formula & space group & case & method & remark & result & experiment \\
\hline
Cs3TlSn2Cl12 & P-4m2 & - & PBEsol & - & volume 29.8 Å3/atom & - \\
bcc Fe & Im-3m & (111) surface, 4.8 Å film & EAM (force field) & - & surface energy γ 2.64 J/m2 & Fe (Im-3m): mean surface energy 2.1 J/m² (generally measured just below the melting point) \\
RuCuAl4 & I422 & (100) surface, 12.0 Å film & PBE & - & work function φ 4.13 eV & - \\
trigonal ordered InSb$_{0.75}$As$_{0.25}$ & P3m1, #156 & Al$_{In}$ (site 4 of 4), site fraction 1/16 & PBEsol & - & unit cell dimension a 4.510 Å; c 14.83 Å; avg. dopant–NN distance (4 neighbors) 2.638 Å; volumetric strain based on volume per atom -1.100 % & - \\
spinel Ge$_{3}$N$_{4}$ & - & - & PBEsol & - & calculated largest gap near E$_{F}$ 2.119 eV; calculated HOMO-LUMO gap 2.119 eV & - \\
Y2ScInF12 & I-42m & - & HSE03 & - & calculated energy gap 7.57 eV & - \\
monoclinic SnGeSi (010) surface & Cm, #8 & 4.2 Å slab, dangling bonds saturated with H & HSE06 & - & VBM depth below vacuum 5.42 eV & - \\
tetragonal In$_{2}$Au (100) surface & P4/nmm, #129 & thickness t = 8.9 Å & r2SCAN+rVV10 & - & work function φ 4.32 eV & - \\
TaW & - & (010) film, about 9 Å thick ({110} on the underlying cubic axes) & PW91 & - & work function φ 4.79 eV & - \\
rhombohedral Ga$_{3}$AlIn$_{2}$Sc$_{2}$O$_{12}$ & R3, #146 & - & revTPSS & - & electron effective mass m* 0.28 m₀ & - \\
rhombohedral SbI$_{3}$ & - & - & r2SCAN+D3(BJ) & - & calculated largest gap near E$_{F}$ 2.278 eV; calculated HOMO-LUMO gap 2.278 eV & band gap 2.3 eV \\
MoO$_{3}$-II & - & 2D sheet, number of layers: 2 & rVV10 & - & electron affinity 6.76 eV & MoO3 (Pnma): electron affinity 6.4 eV \\
rhombohedral NbTaLi$_{2}$O$_{6}$ (11-20) surface & R-3, #148 & thickness t = 7.8 Å & PBE & - & surface energy γ 1.12 J/m2 & - \\
β-Mg2P2O7 & C2/m & - & PBEsol & - & shortest interatomic distance d$_{min}$ 1.531 Å & - \\
cubic NiSi$_{2}$ & Fm-3m, #225 & Vac$_{Si}^{×}$, 24-atom cell, Ni-rich growth conditions & PBE & - & energy of formation 0.27 eV & - \\
Cs2H4AsPO8 & Pm & - & AM05 & doubtful & direction-averaged hole mass m$_{h}$ (harmonic mean) 6.495 m₀ & - \\